wurtzite AlN [P6_3mc, no. 186], substitutional Ga impurity at the Al site paired with a substitutional Zr impurity at the Al site, charge 0, spin 1/2, about Cs symmetry, nucleus: N with 3 Al at 1.85 to 1.87 Å and 1 Zr at 2.14 Å, 2.14 Å from the atom with the most spin
functional: HSE06
remark: the sign means little, as η is near 1
e²Qq/h (¹⁴N): 0.59 MHz
η_EFG: 0.96

h-BN, substitutional Be impurity at the B site paired with a N-on-B antisite, at the measured lattice, charge 0, spin 1/2, about Cs symmetry, nucleus: N with 3 B at 1.43 to 1.44 Å, 2.89 Å from the atom with the most spin
functional: DD-PBE0 on HSE06 geometries
remark: the sign means little, as η is near 1
e²Qq/h (¹⁴N): -0.19 MHz